Computed values

Formula & System & Method & Remark & Result \\
\hline
decomposition step of surface-bound cyclic C(CH2CH3)CH2CH2CH2CH2CH2 to cyclic C(CH2CH3)CH2CH2CH2CH2CH plus adsorbed H on Ru(0001) & - & optB88-vdW//rev-vdW-DF2 & not checked against measurements & reaction energy (each species adsorbed separately) -0.48 eV \\
CH2N* → CH2* + N* on Mo(321) & - & r2SCAN+rVV10//rev-vdW-DF2 & not checked against measurements & reaction energy (each species adsorbed separately) -0.28 eV \\
BH2* → BH* + H* on Rh(211) & - & optB88-vdW//rev-vdW-DF2 & not checked against measurements & reaction energy (each species adsorbed separately) -0.31 eV \\
a-SiO2 with an OH site density of 4.1 sites/nm² & reaction [C8H11O2Si]* + Ru(tmm)(CO)3 → [C8H11O2Si]Ru(tmm)(CO)2* + CO (Ru(tmm)(CO)3 = tricarbonyl(trimethylenemethane)ruthenium) at a full inhibitor layer of trimethoxy(phenyl)silane (bound by SiPh(OMe)3 + H* → SiC8H11O2* + CH4O; 2.1 per nm²), less one molecule per cell,, slab cell with a surface area of 1.45 nm² & ωB97M-V//r2SCAN+rVV10 & not checked against measurements; one patch of a glass that a learned potential made; the reference layer relaxed to a lower form; the slab has a lower form & reaction energy (from the separated reactants to the adsorbed products) 1.07 eV \\
WOF2* → WOF* + F* on W(110) & - & optB88-vdW//rev-vdW-DF2 & this method puts whole depositions too far uphill & reaction energy (each species adsorbed separately) -0.29 eV \\